Relaxed structures from a DFT study of S on Si's site at the 30° Shockley partial in Si (Fd-3m)

They can include metastable forms and reference structures, such as a clean host or a free molecule. Learned potentials proposed many of the starting structures, and made any amorphous part.

The defect in the dipole's cell (SSi575), relaxed in r2SCAN:
576
Lattice="20.5541 -18.8822 0.9265 19.5229 18.8822 -0.7957 0 0 15.3992" pbc="T T T"
Si 11.984 6.643 -0.262
Si 11.991 9.022 -0.304
Si 27.567 9.83 -0.281
Si 25.394 6.661 -0.198
Si 25.367 9.014 -0.198
Si 14.23 9.808 -0.197
Si 14.252 12.176 -0.177
Si 16.557 3.53 -0.083
Si 23.243 3.525 -0.081
Si 16.502 5.887 -0.148
Si 23.182 5.879 -0.133
Si 18.728 6.666 -0.124
Si 18.706 9.023 -0.139
Si 20.93 9.806 -0.14
Si 20.936 12.163 -0.11
Si 16.493 12.954 -0.117
Si 23.155 12.95 -0.14
Si 23.187 15.307 -0.072
Si 21.034 2.738 -0.048
Si 16.544 15.314 -0.048
Si 18.786 16.106 -0.024
Si 12.384 -0.41 0.142
Si 18.944 -0.397 0.082
Si 27.805 0.299 0.123
Si 14.558 0.388 0.071
Si 21.159 0.385 0.058
Si 12.425 -2.777 0.265
Si 25.741 -2.787 0.3
Si 28.087 -6.692 0.441
Si 10.288 -6.03 0.427
Si 10.284 -3.722 0.432
Si 8.047 -6.721 0.546
Si 30.336 -5.929 0.581
Si 30.353 -3.571 0.566
Si 5.871 -2.77 0.664
Si 32.593 -2.738 0.85
Si 5.944 -0.39 0.842
Si 3.778 0.409 0.931
Si 39.503 -0.405 1.043
Si 37.297 0.395 1.081
Si 4.055 2.762 1.158
Si 6.326 3.525 1.244
Si 32.773 -0.385 1.266
Si 6.371 5.888 1.324
Si 33.097 3.602 1.407
Si 33.123 5.942 1.458
Si 8.623 6.634 1.529
Si 30.891 2.856 1.616
Si 28.701 6.706 1.574
Si 28.687 9.049 1.609
Si 10.883 9.801 1.612
Si 9.184 -0.62 1.718
Si 10.952 2.692 1.685
Si 26.569 3.49 1.74
Si 13.138 5.875 1.689
Si 26.517 5.86 1.704
Si 15.357 9.027 1.741
Si 24.254 9.8 1.734
Si 24.358 2.732 1.846
Si 13.178 3.512 1.768
Si 19.847 5.879 1.808
Si 15.37 6.665 1.763
Si 22.064 6.663 1.791
Si 22.038 9.016 1.78
Si 17.588 9.808 1.783
Si 24.252 12.15 1.765
Si 17.602 12.168 1.81
Si 19.832 12.953 1.823
Si 17.688 2.743 1.865
Si 19.906 3.524 1.865
Si 19.878 15.311 1.893
Si 22.103 16.108 1.875
Si 15.61 -0.399 2.043
Si 22.275 -0.408 1.996
Si 11.249 0.366 2.04
Si 17.818 0.39 2.003
Si 24.478 0.38 1.977
Si 17.938 -16.121 2.073
Si 20.169 -15.326 2.065
Si 20.226 -12.969 2.142
Si 20.178 -3.54 2.125
Si 15.731 -2.753 2.13
Si 22.394 -2.76 2.139
Si 28.8 -0.408 2.095
Si 15.812 -12.161 2.19
Si 22.458 -12.186 2.166
Si 15.817 -9.811 2.22
Si 22.479 -9.827 2.2
Si 18.033 -9.029 2.189
Si 18.014 -6.676 2.181
Si 24.702 -6.692 2.241
Si 13.572 -5.905 2.237
Si 20.232 -5.894 2.177
Si 13.531 -3.551 2.19
Si 11.386 -9.066 2.332
Si 24.712 -9.052 2.255
Si 26.935 -5.913 2.331
Si 26.899 -3.552 2.264
Si 9.168 -2.881 2.324
Si 30.865 0.606 2.276
Si 29.2 -9.869 2.422
Si 11.375 -6.726 2.361
Si 29.124 -2.741 2.368
Si 31.467 -6.713 2.522
Si 6.938 -5.949 2.488
Si 6.956 -3.611 2.539
Si 33.703 -5.919 2.676
Si 33.747 -3.553 2.748
Si 7.247 0.365 2.694
Si 36.009 -2.778 2.819
Si 2.698 -0.404 2.843
Si 0.503 0.398 2.887
Si 36.271 -0.42 3.022
Si 34.106 0.379 3.093
Si 7.473 2.703 3.153
Si 34.189 2.761 3.279
Si 32.023 6.72 3.402
Si 9.746 3.426 3.542
Si 29.786 3.718 3.503
Si 9.752 5.816 3.489
Si 29.784 6.028 3.515
Si 11.992 6.631 3.595
Si 25.398 6.663 3.636
Si 11.999 9.006 3.561
Si 25.371 9.018 3.641
Si 27.58 9.818 3.558
Si 14.325 2.736 3.735
Si 27.653 2.763 3.699
Si 16.498 5.882 3.705
Si 23.185 5.88 3.712
Si 18.725 6.664 3.727
Si 18.705 9.022 3.711
Si 14.234 9.804 3.66
Si 20.929 9.807 3.71
Si 14.257 12.173 3.686
Si 20.94 12.166 3.738
Si 16.496 12.95 3.743
Si 23.161 12.955 3.705
Si 21.032 2.74 3.8
Si 16.552 3.523 3.772
Si 23.24 3.526 3.767
Si 16.547 15.309 3.816
Si 23.206 15.313 3.773
Si 18.784 16.105 3.836
Si 18.958 -0.396 3.929
Si 21.158 0.388 3.912
Si 27.677 0.403 3.935
Si 21.261 -16.117 3.983
Si 16.872 -15.316 4.026
Si 23.506 -15.325 4.015
Si 19.06 -2.75 4.038
Si 12.238 -0.427 4.05
Si 25.516 -0.409 3.956
Si 14.456 0.386 3.956
Si 16.91 -12.959 4.096
Si 23.568 -12.967 4.094
Si 19.13 -12.174 4.077
Si 19.141 -9.817 4.111
Si 21.365 -9.037 4.122
Si 21.348 -6.681 4.112
Si 16.904 -5.891 4.106
Si 23.574 -5.904 4.148
Si 16.852 -3.539 4.057
Si 23.523 -3.548 4.088
Si 12.42 -2.773 4.122
Si 25.742 -2.756 4.141
Si 25.812 -12.195 4.166
Si 12.507 -9.83 4.229
Si 25.84 -9.828 4.194
Si 14.712 -9.027 4.155
Si 14.694 -6.677 4.151
Si 28.081 -9.053 4.317
Si 28.093 -6.675 4.279
Si 10.245 -5.91 4.282
Si 10.226 -3.549 4.295
Si 30.348 -3.476 4.336
Si 8.044 -6.718 4.391
Si 30.333 -5.863 4.386
Si 5.909 -2.788 4.506
Si 6.114 -0.426 4.632
Si 32.63 -2.739 4.664
Si 3.9 0.391 4.739
Si 30.937 0.624 4.723
Si 39.492 -0.408 4.94
Si 32.987 -0.402 4.999
Si 37.306 0.397 4.994
Si 4.072 2.754 4.999
Si 6.338 3.516 5.078
Si 33.135 3.623 5.223
Si 6.38 5.884 5.166
Si 30.933 2.886 5.335
Si 33.139 5.959 5.301
Si 8.628 6.638 5.374
Si 28.688 6.75 5.467
Si 28.684 9.081 5.479
Si 10.875 9.832 5.45
Si 10.924 2.678 5.55
Si 13.163 3.496 5.626
Si 26.534 3.567 5.605
Si 13.13 5.863 5.55
Si 26.495 5.917 5.57
Si 15.365 6.657 5.616
Si 22.067 6.662 5.64
Si 15.357 9.02 5.595
Si 22.038 9.016 5.629
Si 17.59 9.803 5.636
Si 24.252 9.801 5.577
Si 24.247 12.15 5.615
Si 29.011 -0.361 5.715
Si 17.695 2.744 5.715
Si 24.345 2.748 5.705
Si 19.911 3.526 5.718
Si 19.85 5.881 5.658
Si 17.607 12.163 5.665
Si 19.837 12.952 5.675
Si 19.885 15.31 5.744
Si 22.114 16.107 5.721
Si 17.853 0.394 5.846
Si 17.949 -16.115 5.935
Si 20.176 -15.318 5.925
Si 15.651 -0.397 5.86
Si 22.24 -0.402 5.873
Si 24.424 0.395 5.858
Si 20.231 -12.96 5.996
Si 22.461 -12.175 6.019
Si 15.826 -12.148 6.035
Si 18.039 -9.022 6.041
Si 18.016 -6.67 6.035
Si 20.233 -5.89 6.031
Si 13.54 -3.55 6.041
Si 20.18 -3.536 5.978
Si 15.74 -2.751 5.976
Si 22.395 -2.754 5.992
Si 11.094 0.348 5.99
Si 15.823 -9.8 6.071
Si 22.485 -9.815 6.051
Si 24.719 -9.036 6.105
Si 24.717 -6.673 6.087
Si 13.58 -5.902 6.081
Si 26.924 -3.515 6.094
Si 11.388 -9.056 6.157
Si 11.381 -6.721 6.162
Si 26.952 -5.884 6.17
Si 29.159 -2.693 6.174
Si 29.201 -9.861 6.268
Si 31.448 -6.668 6.349
Si 6.933 -5.952 6.34
Si 9.142 -2.869 6.3
Si 6.939 -3.616 6.416
Si 33.693 -5.904 6.527
Si 33.733 -3.535 6.604
Si 7.083 0.394 6.647
Si 35.993 -2.767 6.673
Si 2.756 -0.404 6.657
Si 0.559 0.397 6.723
Si 36.178 -0.403 6.905
Si 9.138 -0.617 6.956
Si 33.991 0.427 6.979
Si 7.443 2.723 7.023
Si 34.164 2.791 7.131
Si 32.032 6.736 7.245
Si 29.84 3.609 7.307
Si 9.744 5.826 7.341
Si 29.822 5.956 7.343
Si 9.731 3.438 7.397
Si 11.982 6.65 7.444
Si 11.988 9.033 7.406
Si 27.564 9.844 7.412
Si 27.665 2.792 7.509
Si 25.378 6.698 7.496
Si 25.359 9.041 7.496
Si 14.23 9.81 7.507
Si 14.251 12.178 7.531
Si 27.827 0.442 7.571
Si 14.339 2.734 7.583
Si 16.559 3.53 7.621
Si 23.238 3.53 7.629
Si 16.505 5.886 7.555
Si 23.179 5.885 7.57
Si 18.731 6.666 7.578
Si 18.709 9.023 7.563
Si 20.932 9.806 7.561
Si 20.937 12.163 7.592
Si 23.157 12.948 7.56
Si 16.493 12.954 7.59
Si 23.188 15.305 7.629
Si 25.639 -0.385 7.741
Si 21.033 2.741 7.659
Si 16.545 15.315 7.663
Si 18.788 16.107 7.684
Si 21.278 -16.116 7.832
Si 12.384 -0.409 7.843
Si 18.956 -0.391 7.809
Si 14.56 0.388 7.776
Si 21.174 0.391 7.807
Si 16.863 -15.311 7.879
Si 23.52 -15.325 7.859
Si 16.91 -12.953 7.947
Si 23.575 -12.965 7.94
Si 19.132 -12.169 7.929
Si 16.855 -3.529 7.912
Si 23.545 -3.53 7.932
Si 19.067 -2.745 7.895
Si 25.819 -12.195 8.011
Si 19.148 -9.812 7.962
Si 25.844 -9.825 8.04
Si 14.713 -9.021 8.005
Si 21.372 -9.028 7.973
Si 14.69 -6.672 8.005
Si 21.362 -6.67 7.961
Si 16.903 -5.883 7.96
Si 23.588 -5.889 7.995
Si 12.426 -2.775 7.965
Si 25.769 -2.737 7.977
Si 12.497 -9.802 8.078
Si 28.092 -6.662 8.124
Si 10.289 -6.026 8.125
Si 10.285 -3.719 8.131
Si 28.083 -9.044 8.164
Si 8.046 -6.711 8.241
Si 30.325 -5.836 8.232
Si 30.335 -3.445 8.177
Si 5.872 -2.772 8.365
Si 32.602 -2.71 8.52
Si 5.943 -0.392 8.545
Si 3.776 0.408 8.638
Si 39.515 -0.406 8.774
Si 37.315 0.396 8.831
Si 32.861 -0.36 8.884
Si 4.056 2.763 8.86
Si 6.326 3.528 8.944
Si 6.373 5.893 9.024
Si 33.12 3.633 9.088
Si 33.141 5.969 9.15
Si 8.623 6.645 9.227
Si 30.9 2.951 9.256
Si 28.7 6.757 9.272
Si 28.688 9.086 9.308
Si 10.867 9.853 9.304
Si 9.183 -0.621 9.414
Si 10.951 2.692 9.384
Si 26.546 3.599 9.421
Si 13.138 5.877 9.39
Si 26.505 5.94 9.402
Si 15.356 9.029 9.444
Si 24.255 9.803 9.441
Si 28.87 -0.354 9.49
Si 13.177 3.514 9.468
Si 19.849 5.881 9.512
Si 15.369 6.667 9.464
Si 22.065 6.665 9.497
Si 22.04 9.018 9.483
Si 17.589 9.809 9.485
Si 17.601 12.169 9.515
Si 24.253 12.151 9.469
Si 19.832 12.953 9.527
Si 17.691 2.744 9.569
Si 24.378 2.749 9.55
Si 19.909 3.526 9.572
Si 19.877 15.31 9.599
Si 22.104 16.105 9.579
Si 15.61 -0.398 9.749
Si 22.382 -0.382 9.729
Si 11.246 0.367 9.739
Si 17.819 0.393 9.716
Si 24.63 0.405 9.728
Si 30.919 0.672 9.688
Si 17.95 -16.116 9.782
Si 20.178 -15.321 9.771
Si 20.233 -12.962 9.845
Si 20.207 -3.521 9.828
Si 15.734 -2.75 9.833
Si 22.433 -2.738 9.845
Si 22.464 -12.177 9.868
Si 15.828 -12.143 9.887
Si 15.829 -9.794 9.919
Si 22.488 -9.816 9.901
Si 18.046 -9.014 9.889
Si 18.03 -6.661 9.882
Si 24.719 -6.671 9.936
Si 13.576 -5.897 9.938
Si 20.25 -5.877 9.879
Si 13.533 -3.545 9.891
Si 26.924 -3.513 9.942
Si 11.392 -9.049 10.033
Si 24.721 -9.036 9.954
Si 26.95 -5.881 10.02
Si 9.168 -2.881 10.023
Si 29.134 -2.663 10.018
Si 29.198 -9.854 10.117
Si 11.379 -6.713 10.061
Si 31.435 -6.637 10.206
Si 6.941 -5.951 10.191
Si 6.958 -3.614 10.24
Si 33.688 -5.896 10.372
Si 33.72 -3.53 10.444
Si 7.249 0.365 10.393
Si 35.988 -2.77 10.521
Si 2.701 -0.407 10.556
Si 0.506 0.397 10.609
Si 36.203 -0.411 10.751
Si 34.01 0.385 10.831
Si 7.473 2.704 10.852
Si 34.17 2.764 10.972
Si 32.044 6.748 11.096
Si 9.746 3.429 11.239
Si 29.814 3.803 11.169
Si 9.751 5.82 11.185
Si 29.804 6.093 11.203
Si 11.99 9.026 11.246
Si 27.685 2.867 11.316
Si 11.987 6.645 11.286
Si 27.583 9.819 11.27
Si 14.324 2.735 11.434
Si 16.498 5.883 11.404
Si 23.191 5.882 11.417
Si 18.724 6.665 11.428
Si 25.401 6.674 11.356
Si 18.706 9.023 11.411
Si 25.372 9.026 11.354
Si 14.227 9.815 11.356
Si 20.931 9.807 11.411
Si 14.243 12.186 11.381
Si 20.942 12.165 11.439
Si 16.486 12.956 11.442
Si 23.164 12.952 11.41
Si 28.091 0.569 11.452
Si 21.045 2.742 11.504
Si 16.55 3.525 11.472
Si 23.254 3.527 11.472
Si 16.529 15.316 11.517
Si 23.209 15.31 11.475
Si 18.771 16.105 11.536
Si 18.984 -0.392 11.627
Si 21.195 0.39 11.611
Si 21.262 -16.117 11.69
Si 16.861 -15.317 11.724
Si 23.507 -15.324 11.719
Si 19.071 -2.745 11.736
Si 12.232 -0.427 11.749
Si 25.848 -0.335 11.706
Si 14.448 0.386 11.654
Si 16.908 -12.958 11.797
Si 23.569 -12.964 11.795
Si 19.13 -12.169 11.778
Si 19.149 -9.809 11.811
Si 21.376 -9.022 11.822
Si 21.373 -6.659 11.812
Si 16.912 -5.883 11.806
Si 23.605 -5.872 11.848
Si 16.861 -3.532 11.756
Si 23.582 -3.505 11.79
Si 12.418 -2.772 11.822
Si 25.823 -2.704 11.848
Si 25.812 -12.19 11.865
Si 12.52 -9.809 11.928
Si 25.841 -9.822 11.892
Si 14.723 -9.013 11.854
Si 14.702 -6.667 11.851
Si 28.081 -9.044 12.015
Si 28.088 -6.663 11.975
Si 10.246 -5.908 11.985
Si 10.226 -3.548 11.996
Si 8.046 -6.718 12.098
Si 30.303 -5.805 12.099
Si 30.31 -3.39 12.055
Si 30.566 0.636 12.099
Si 5.913 -2.79 12.208
Si 6.123 -0.429 12.332
Si 32.594 -2.72 12.365
Si 3.912 0.39 12.44
Si 39.457 -0.408 12.649
Si 32.682 -0.362 12.661
Si 37.256 0.395 12.712
Si 4.074 2.753 12.699
Si 6.34 3.516 12.777
Si 33.086 3.581 12.911
Si 6.38 5.884 12.864
Si 30.874 2.817 12.979
Si 33.116 5.929 12.998
Si 8.628 6.639 13.071
Si 10.871 9.836 13.143
Si 10.923 2.679 13.248
Si 13.128 5.865 13.241
Si 28.703 6.728 13.18
Si 28.689 9.065 13.19
Si 13.161 3.498 13.321
Si 26.572 3.524 13.293
Si 26.515 5.884 13.274
Si 15.362 6.659 13.312
Si 22.068 6.662 13.34
Si 15.353 9.023 13.289
Si 22.039 9.015 13.33
Si 17.587 9.805 13.332
Si 24.255 9.797 13.289
Si 24.249 12.146 13.322
Si 17.695 2.745 13.412
Si 24.371 2.741 13.403
Si 19.912 3.526 13.415
Si 19.851 5.881 13.357
Si 17.605 12.165 13.358
Si 19.835 12.952 13.371
Si 19.883 15.31 13.438
Si 22.112 16.107 13.418
Si 17.846 0.393 13.53
Si 24.528 0.387 13.524
Si 17.93 -16.118 13.638
Si 20.163 -15.321 13.626
Si 15.645 -0.399 13.551
Si 22.31 -0.401 13.55
Si 20.226 -12.962 13.696
Si 15.806 -12.167 13.734
Si 22.458 -12.175 13.719
Si 18.034 -9.028 13.74
Si 18.018 -6.673 13.733
Si 20.237 -5.89 13.728
Si 13.539 -3.552 13.74
Si 20.19 -3.534 13.673
Si 15.738 -2.752 13.672
Si 22.41 -2.753 13.685
Si 11.092 0.348 13.689
Si 15.817 -9.813 13.769
Si 22.486 -9.814 13.75
Si 24.721 -9.035 13.805
Si 24.724 -6.669 13.791
Si 13.579 -5.904 13.781
Si 26.928 -3.519 13.82
Si 11.39 -9.061 13.86
Si 11.381 -6.725 13.864
Si 26.966 -5.891 13.883
Si 29.199 -9.861 13.965
Si 31.436 -6.663 14.046
Si 6.935 -5.954 14.045
Si 9.142 -2.869 14.002
Si 29.183 -2.792 14.042
Si 6.941 -3.618 14.119
Si 33.679 -5.895 14.226
Si 33.708 -3.525 14.303
Si 2.759 -0.405 14.349
Si 7.088 0.394 14.346
Si 35.967 -2.762 14.373
S 29.43 -0.64 14.362
Si 0.561 0.396 14.41
Si 36.046 -0.391 14.591
Si 9.141 -0.618 14.66
Si 33.795 0.414 14.667
Si 7.445 2.723 14.721
Si 34.112 2.767 14.832
Si 32.019 6.704 14.948
Si 29.852 3.502 15.021
Si 9.745 5.825 15.039
Si 9.732 3.437 15.096
Si 29.824 5.877 15.052
Si 27.686 2.669 15.196
Si 14.336 2.735 15.279
Si 21.273 -16.119 15.528
Si 25.596 -0.447 15.469
Si 16.825 -15.329 15.577
Si 23.516 -15.328 15.556
Si 16.89 -12.97 15.647
Si 23.571 -12.97 15.637
Si 19.115 -12.182 15.628
Si 23.519 -3.558 15.636
Si 16.848 -3.536 15.606
Si 19.059 -2.751 15.585
Si 25.815 -12.204 15.709
Si 19.137 -9.824 15.661
Si 25.838 -9.837 15.74
Si 14.703 -9.037 15.704
Si 21.362 -9.042 15.672
Si 14.684 -6.685 15.703
Si 21.349 -6.685 15.66
Si 16.896 -5.892 15.656
Si 23.575 -5.911 15.698
Si 12.489 -9.827 15.778
Si 28.077 -9.066 15.867
